Simulation summary

According to r²SCAN+rVV10, the band of the bend of OH bonded to La (one mode per cell) at the reacting site after the step La-O-H* + HfCl4 → La-O-HfCl3* + HCl (earlier: LaCp3 binds at O-H and loses Cp as CpH, then H2O replaces the grafted group's Cp with OH, releasing CpH (twice)) on α-cristobalite SiO2(101) with 4.9 single silanols per nm² (1.6 nm² cell) (remark: such values missed their lab check in r2SCAN+rVV10; the product may have lower forms; less sure, as it couples to atoms that were held) has a harmonic wavenumber of 439 cm-1 and a harmonic wavenumber with D in place of H of 331 cm-1. At the r²SCAN level, the H_{i}–Zr_{Hf} pair in o-hafnium(IV) oxide (space group Pca2_1) (charge -1, C1 symmetry, local vibrational mode: the 2nd highest of 3) shows a harmonic wavenumber of 1345 cm-1 and a harmonic wavenumber (D in place of the defect's H) of 970 cm-1. According to GGA-PBEsol, the band of the antisymmetric C-H stretch of CH3 bonded to N (mixed with the C-H stretch of CH3 bonded to N; the 3rd highest in wavenumber of 3 such; 2 modes per cell) at the reacting site after the step Hf(NMe2)4 → Hf(NMe2)3* + NMe2* on Ru(0001) with a (2×2) O adlayer at quarter-monolayer coverage in hcp hollows (in-plane cell area of 1.0 nm²) (remark: such values missed their lab check in r2SCAN+rVV10; the product may have lower forms) has a harmonic wavenumber (intensity-weighted mean) of 2882 cm-1.